| Formula | Functional | Remark | Length of the breaking Mo-N bond in the transition state [Å] | TS imaginary mode frequency with a frozen slab (absolute value) [1/cm] | q_Bader(ads) at the TS [e] | ΔE_ZPE‡ for the forward reaction [eV] |
|---|---|---|---|---|---|---|
| the reaction Mo(N(CH3)2)3(NH3)* → Mo(N(CH3)2)2(NH3)* + N(CH3)2* on Mo/N-terminated β-Mo2N(001) | rev-vdW-DF2 | - | 2.66 | 63 | -0.71 | -0.06 |
| reaction Mo((CH3)3CN)2(CH3NCH2)(N(CH3)2)* → Mo((CH3)3CN)2(N(CH3)2)* + CH3NCH2* on Mo(111) | rev-vdW-DF2 | the barrier may be too low, as DFT didn't follow the whole path | 2.81 | 26 | -2.39 | 0.00 |